formula; functional; valence offset (film less substrate) [eV]; conduction offset (film less substrate) [eV]
I-42d MgGeAs2(100) on Amm2 BaTiO3(100); r2SCAN+rVV10 with HSE06 band edges; 2.76; 0.762